interstitial O in amorphous In-Ga-Zn-O with an In:Ga:Zn atomic ratio of 2:3:1, where at net charge 0 the defect is a peroxide dumbbell, its two O ends bound to In at 2.16/2.26 Å and 2.16/2.24 Å respectively; DD-PBE0 (remark: a learned potential made the glass; not checked against measurements, and a related check on crystals missed; a single hole may be bound too weakly; one site in one model); transition level below conduction band (0/-1) 1.69 eV; transition level below conduction band (-1/-2) 1.95 eV; transition level above valence band (0/-1) 2.01 eV; transition level above valence band (-1/-2) 1.75 eV
(O2)_i in a-GaZnO (Ga:Zn = 1:5), at a site beside a void where it rests at charge 0 as a triplet O2 molecule, with O bonded to Zn at 2.29 Å, and O bonded to Zn at 2.44 Å; DD-PBE0 (remark: a learned potential made the glass; not checked against measurements, and a related check on crystals missed; one site in one model; includes a lasting rearrangement of the glass); transition level below conduction band (0/-2) 1.22 eV; transition level below conduction band (-1/-2) 1.12 eV